{"compound": "Hf4Co2In4Sn", "space_group": "P2/m", "method": "r2SCAN meta-GGA", "Bader partial charge averaged over Hf sites [e]": 1.30, "Bader partial charge averaged over Co sites [e]": -1.32, "Bader partial charge averaged over In sites [e]": -0.48, "Bader partial charge averaged over Sn sites [e]": -0.65}
{"compound": "Pd5YCaSi2", "space_group": "P4/mmm, tetragonal", "method": "r2SCAN meta-GGA", "real dielectric function ε_1(633 nm)": -11, "Im(ε) at 633 nm": 18}
{"compound": "RhBa6As2I3", "space_group": "C2/m, monoclinic", "method": "r2SCAN+rVV10", "Bader partial charge averaged over Ba sites [e]": 1.29, "Bader partial charge averaged over Rh sites [e]": -1.61, "Bader partial charge averaged over As sites [e]": -1.83, "Bader partial charge averaged over I sites [e]": -0.82}
{"compound": "BaZnSe2O6", "space_group": "P21/c, monoclinic", "method": "r2SCAN shifted to the HSE06 gap", "n at 589 nm along the indicatrix axis 33° from the crystallographic c axis": 1.81, "RI at 589 nm (along b)": 1.82, "RI at 589 nm (vibration direction 30° from a)": 1.87}
{"compound": "IrLu3", "space_group": "Pnma, orthorhombic", "method": "r2SCAN meta-GGA", "5d-projected electron count per Lu site in the occupied bands": 2.1, "centroid of the occupied Lu 5d PDOS (E_F = 0) [eV]": -2.12, "4f-projected electron count per Lu site in the occupied bands": 14, "centroid of the occupied Lu 4f PDOS (E_F = 0) [eV]": -5.03, "5d-projected electron count per Ir site in the occupied bands": 8.1, "centroid of the occupied Ir 5d PDOS (E_F = 0) [eV]": -3.04}
{"compound": "PuCe2Li3S6", "space_group": "C2/m, monoclinic", "method": "r2SCAN meta-GGA", "Bader partial charge averaged over Li sites [e]": 0.91, "Bader partial charge averaged over Ce sites [e]": 1.86, "Bader partial charge averaged over Pu sites [e]": 1.81, "Bader partial charge averaged over S sites [e]": -1.38}
{"compound": "Rh4Ca3Sb4", "space_group": "Immm, orthorhombic", "method": "r2SCAN meta-GGA", "atomic volume [Å³ per atom]": 21.0}
{"compound": "Mn2LaBaO5", "space_group": "P4/mmm, tetragonal", "method": "r2SCAN+U", "Mn–O nearest-neighbor distance [Å]": 2.00, "La–O nearest-neighbor distance [Å]": 2.53, "Ba–O nearest-neighbor distance [Å]": 2.83}
{"compound": "stannite Cu2ZnSiTe4", "space_group": "I-42m", "method": "HSE06 hybrid DFT", "calculated smallest direct gap [eV]": 1.15, "calculated band gap including spin-orbit coupling [eV]": 0.81, "calculated SOC-corrected minimum direct gap [eV]": 0.92, "experimental value": "band gap = 1.47 eV (tetragonal), band gap = 1.47 eV (stannite, 300 K, direct)"}
{"compound": "ZnLuRbO3", "space_group": "Cmcm, orthorhombic", "method": "HSE06 hybrid DFT", "calculated VBM–CBM gap [eV]": 4.34}
{"compound": "Co2NbB4", "space_group": "Immm, orthorhombic", "method": "r2SCAN meta-GGA", "mean Bader atomic volume of niobium [Å^3]": 10.4, "mean Bader atomic volume of cobalt [Å^3]": 9.4, "mean Bader atomic volume of boron [Å^3]": 7.4}
{"compound": "Ba2Pt3ZnSn4", "space_group": "P-4m2", "method": "r2SCAN meta-GGA", "maximum ρλ over the transport axes [×10⁻¹⁶ Ω m²]": 30.2}
{"compound": "C10H8N6", "space_group": "P21, monoclinic", "method": "r2SCAN+rVV10", "hole mass along the a-axis [mₑ]": 2.5}
{"compound": "UBa3Tl2O9", "space_group": "P-3m1, trigonal", "method": "r2SCAN meta-GGA", "splitting of the top two valence bands [eV]": 0.00}
{"compound": "InNi2Ca2", "space_group": "Cmmm, orthorhombic", "method": "r2SCAN meta-GGA", "E_f [eV atom⁻¹]": -0.24}
{"compound": "GdCsO2", "space_group": "R-3m, rhombohedral", "method": "r2SCAN meta-GGA", "m_e* in the ab plane [mₑ]": 0.42, "m_e* along c [mₑ]": 0.84}